CuAlTe2 (space group I-42d), Hf substituting for Cu, 1 in 10 by DFT-r2SCAN => a 6.087 Å, c-axis lattice parameter 12.11 Å, mean dopant-site bond length (CN = 4) 2.798 Å, atomic volume change ΔΩ/Ω0 2.348 %
Hf2ZrSiC4 (space group P3m1), In substituting for Si, 1 in 4 by DFT-HSE06 (remark: doubtful: it includes the strain energy of another functional's geometry) => ΔE_sub 1.76 eV
Hf2CuNaSe5 (space group P2_1/m), zinc substitutional on copper (Zn_Cu), 1 of 4 replaced by r²SCAN+D3(BJ) => ΔE_sub 0.19 eV
Rh2Mg2Sr (space group P4/mbm) by DFT-PBEsol => average DOS within approximately ±0.4 eV of the Fermi level 0.508 states/eV per atom